Computed values

Q: What does rev-vdW-DF2 + harmonic transition-state theory give for outward diffusion of H at the Mo(111) surface (the most weakly bound atom of an adsorbed layer of 9.7 H atoms/nm² (5 per cell), with the others left on the surface, from its most stable site up to 2.15 Å deep to that on the surface, no tunneling) (remark: not checked against measurements)?
A: The log10 k (k in s⁻¹) at 200 °C is 10.7, the log10 k (k in s⁻¹) at 300 °C is 11.2 and the log10 k (k in s⁻¹) at 400 °C is 11.5.